Calculated properties

* INT2 for Ta–O bond cleavage in TaO(OH)₂-OTaO(OH)₂ (Ta₂O₅ cluster model) by aqueous H₂PO₄⁻, 3 further explicit waters, etchant at 1 mol/L, a path on which the metal first binds the new group; at this point: with the bond whole and a new group other than water on the metal: ωB97M-V/SMD//B3LYP-D4 Ta(central)–O(leaving) Wiberg index 0.22, IAO-derived charge of the tantalum center 1.90 e, leaving O atom charge (IAO) -0.82 e
* CCHCHCHCC on β-Mo₂N(001) with both Mo and N atoms in the terminating layer: optB88-vdW//rev-vdW-DF2 (remark: the same calculation in rev-vdW-DF2 missed its lab check) formation energy w.r.t. CH₄(g) + H₂(g) 5.79 eV
* fcc copper, Cu-vacancy-assisted migration of Cu-site Ni, path: the lowest for long-range travel: PBEsol (remark: a rival form or path lies close; this method missed its lab check) migration volume (positive if pressure raises the barrier) 1.6 Å³, lowest slope of migration energy vs. tensile biaxial strain in the (111) plane among hop orientations -23 meV/%, dE_m/dε for in-plane biaxial strain, (111) plane (ε > 0 in tension, max. over orientations) -19 meV/%, lower limit over orientations of the slope of hopping barrier versus tensile strain, uniaxial loading along [100] -66 meV/%, maximum strain derivative of the migration barrier over orientations, uniaxial stress along [100] (tensile strain positive) 29 meV/%
* otherwise H-terminated Si(001)-(2×1), reaction Si2H6(g) → SiH3* + SiH3* (dissociative adsorption; SiH3 goes to the Si atom and SiH3 to the C atom) at the two atoms of one dimer (bare Si and bare C), A = 2.36 nm² per surface cell: HSE06-D3(BJ)//r²SCAN+rVV10 (remark: not checked against measurements) adsorption energy of the reactant before it reacts (negative values mean binding) -0.66 eV, energy of the product relative to the separated reactants -2.93 eV
* aqueous cleavage of the In-O bond of In(OH)2(H2O)-OGa(OH)2(H2O) (a cluster model of an oxide of In, Ga, Zn or Sn, such as IGZO or ITO) by F⁻, 1 M etchant, 3 more waters treated explicitly, bond from the metal to the incoming group forms first: LC-ωPBE-D3(BJ)/SMD//B3LYP-D4 (remark: this method missed its lab check; the metal has fewer neighbors than in many solids, so may react far more easily than its film; the metal may hold too few waters; ωB97M-V's barriers on metals are below measured ones; forms with a further bridge, which can be much lower, were left out) ΔG‡(25 °C, largest rise from reactants or any earlier minimum) 30.3 kJ mol⁻¹, per-bond log10 TST rate (rate in s⁻¹) for 1 M etchant at T = 25 °C 7.5
* a-SiO₂ (4.1 Si-CH₃/nm²), methoxo(methyl)bis(methylcyclopentadienyl)hafnium adsorbed, A = 1.45 nm² per cell: transition-state theory on ωB97M-V//r²SCAN+rVV10 (remark: not checked against measurements; one patch of a glass that a learned potential made; the slab may have a lower form) activation energy of non-dissociative desorption at 250 °C (Arrhenius) 0.72 eV, common logarithm of k_des in s⁻¹ for the molecularly adsorbed species leaving intact at 150 °C 9.7, common logarithm of k_des in s⁻¹ for the molecularly adsorbed species leaving intact at 250 °C 11.4, common logarithm of k_des in s⁻¹ for the molecularly adsorbed species leaving intact at 350 °C 12.5
* gaseous RhI(CO)2⁺, doublet, cation of: dicarbonyliodorhodium: ωB97X-D3(BJ) charge on the Rh atom from Hirshfeld population analysis (HPA) 0.45 e, charge on the I atom from Hirshfeld population analysis (HPA) 0.21 e, algebraically smallest Hirshfeld charge of an individual carbon monoxide ligand 0.15 e, most positive stockholder (Hirshfeld) charge on a single carbon monoxide ligand 0.19 e, Hirshfeld spin population on the Rh atom 0.48, Hirshfeld spin population on the I atom 0.50
* gas-phase electron-impact dissociative ionization Ru(CO)₃(N₂) + e⁻ → N₂⁺ + Ru(CO)₃ + 2e⁻: PBE0-D3(BJ)//ωB97X-D3(BJ) (remark: not checked against measurements) thermodynamic threshold energy at 0 K 16.66 eV
* bare RuAl(110) surface, etch step HF(g) → F (on 1 Al) + H (on 1 Al and 2 Ru) (HF breaking its H-F bond), surface area of 1.00 nm² per cell: rev-vdW-DF2//r²SCAN+rVV10 (remark: not checked against measurements; its electronic state is in doubt; r2SCAN+rVV10's magnetism here may be an artefact) intrinsic barrier from the adsorbed state 0.19 eV, saddle-point energy relative to the separated reactants -0.06 eV, reverse activation barrier, E_a,rev 1.43 eV
* wurtzite-structure Al₀.₈₃Sc₀.₁₇N with 12.5% anion-site occupancy by oxygen and 4.17% charge-compensating metal-site vacancies, σ = 0, single SQS configuration, Al₃₈Sc₈N₄₂O₆: r²SCAN+rVV10 volume per cation site 21.82 Å³, c/a 1.559, mean wurtzite u value 0.3906
* gas-phase electron-impact dissociative ionization TiF₄(NH₃) + e⁻ → NH₃⁺ + TiF₄ + 2e⁻: B2GP-PLYP-D3(BJ)//ωB97X-D3(BJ) (remark: not checked against measurements) thermodynamic threshold energy at 0 K 10.82 eV
* bare NiAl(110) surface, surface Al atom (bonded to 6 Ni and 4 Al, and to In of the adsorbate; 0.1 Å below the adsorbate-free surface's top heavy atom; one of 2 alike) beside reacted InMe3 (split into C2H6In (on Al and Ni) and CH3 (on Al and Ni)), surface concentration Γ = 1.08 nm⁻²: RPBE ΔSCF on r²SCAN+rVV10 geometries (remark: its lab check passed, but had no case like this; other products may be lower) Al 2p3/2 core-level shift with respect to the substrate line -0.01 eV
* SiMe3Cl adsorbed on hydroxylated α-Al2O3(0001), with 15.3 bridging OH per nm², molecular adsorption, coverage 0.73 nm⁻²: r²SCAN+rVV10 shortest H···Cl hydrogen-bond distance (surface O-H donor) 2.46 Å, largest change in d(Si–Cl) from the free to the adsorbed molecule 0.021 Å
* Mo(110), with half a layer of O in threefold hollows (2×1), C atom (bonded to 2 H and 2 C; C-C 1.52 Å) of intact adsorbed BuSH, coverage 0.89 per nm²: PBEsol ΔSCF on r²SCAN+rVV10 geometries (remark: its lab check passed, but had no case like this; at best metastable, as a reacted form is lower; the hole is probably overscreened in this small cell) C 1s core-level binding energy relative to E_F (calibrated against one experimental peak) 284.94 eV
* the reaction CH2C(CH2)N* → CH2CN* + CH2* on Si-terminated NiSi2(111): harmonic transition-state theory on RPBE//rev-vdW-DF2 log10(k_f/s⁻¹) at 200 °C -6.2, log10(k_f/s⁻¹) at 300 °C -2.7, log10(k_f/s⁻¹) at 400 °C -0.3, log10 of the reverse rate constant in s⁻¹ at 300 °C, per site at unit coverages 5.0
* zircon (ZrSiO₄), Ti dopant on a Zr site, μ_i = μ_i(pure element) for every species: r²SCAN with HSE06 band edges (remark: not checked against measurements) midgap formation energy 2.57 eV, ground-state defect charge for E_F − E_V = E_g/2 0.00 e
* bilayer of H-WSTe (S-W-Te from the bottom) on MoSe2 sliding from AbA BaB to AbA CbC stacking, registry given bottom first, anions in caps, strained to a shared lattice constant a: optB86b-vdW (remark: not checked against measurements) in-plane lattice constant 3.317 Å, change in the potential step ΔV = V(vacuum above) − V(vacuum below) -33.8 mV, switchable out-of-plane polarization P_2D (half the absolute change in dipole per area) 0.149 pC/m
* substrate-free Hf₀.₅Zr₀.₅O₂ film with a thickness of 6 cation layers, cut parallel to the (001) plane of the polar Pca21 crystal, polar axis c, Hf and Zr in alternate planes, with 1 × (O²⁻ added on the positive face and O²⁻ taken off on the negative face) per 26 Å² cell, faces named by its polarization as cut: r²SCAN+rVV10 (remark: not checked against measurements; the film left that phase as it relaxed, and what it became depends on the search) distance between cation planes 1 and 2, counting from the positively polarised side 2.639 Å, distance between cation planes 2 and 3, counting from the positively polarised side 2.640 Å, distance between cation planes 3 and 4, counting from the positively polarised side 2.620 Å, distance between cation planes 4 and 5, counting from the positively polarised side 2.640 Å, distance between cation planes 5 and 6, counting from the positively polarised side 2.638 Å
* vanadium trialuminide (space group No. 139), randomly located aluminum vacancy defects (V_Al), D022 structure, 6.2 per 100 lattice sites, or 8% of the Al sites, begun with parallel moments: r²SCAN on PBEsol geometries (remark: a cell changed shape, which a film might not allow; this functional tends to overestimate metals' moments) site-averaged absolute magnetic moment 0.23 μB, largest absolute magnetic moment on any atom 2.12 μB
* clean Pt(111), one impact of a neutral 6.8 eV Xe atom, projectile launched 45° from the normal, aimed to miss one top-layer platinum atom by 0.97 Å and another by 1.34 Å, 0 K substrate, depths taken from the highest host atom, negative above it: r²SCAN molecular dynamics (remark: one trajectory, not a mean) depth of the projectile at t = 129 fs -1.80 Å, depth of the projectile at t = 135 fs -1.80 Å, depth of the projectile at t = 193 fs -2.42 Å, depth of the projectile at t = 246.9 fs -3.24 Å, depth of the projectile at t = 273.8 fs -3.65 Å, depth of the projectile at t = 327.9 fs -4.46 Å
* an isolated pair of neutral Zr and Rh atoms, lowest electronic state found, head-on collision, by centre-of-mass energy: scalar-relativistic Hartree-Fock (remark: not checked against measurements) minimum interatomic separation R_min in a collision at 1 eV 1.978 Å, minimum interatomic separation R_min in a collision at 3 eV 1.757 Å, minimum interatomic separation R_min in a collision at 10 eV 1.562 Å, minimum interatomic separation R_min in a collision at 30 eV 1.359 Å, minimum interatomic separation R_min in a collision at 100 eV 1.123 Å, minimum interatomic separation R_min in a collision at 300 eV 0.907 Å
* amorphous indium zinc oxide with an atomic In:Zn ratio of 1:3, Zn atom (bonded to 4 O; 2.96 Å from the defect) at interstitial H (charge -1; as H on metal; nearest metals Zn at 1.8 Å, Zn at 1.9 Å, In at 2.1 Å, Zn at 2.9 Å and Zn at 3.0 Å): HSE06 on r²SCAN geometries (remark: such values missed their lab check; a learned potential made the glass; usually not the lowest form at this charge) ⁶⁷Zn quadrupolar coupling constant C_Q -28.4 MHz
* Rh₂Si (111) surface (space group No. 62), outer planes as cut: Rh/Rh/Si/Si at depths of 0.0/0.2/0.3/0.5 Å, axes: 5.5 × 3.9 × 7.4 Å: r²SCAN+rVV10//rev-vdW-DF2 (remark: not checked against measurements) work function 4.84 eV
* gaseous AlH2(NEtMe), name: (ethylmethylamido)dihydridoaluminium: ωB97M-V//ωB97X-D3(BJ) energy change of the cation on relaxation from the neutral geometry -0.40 eV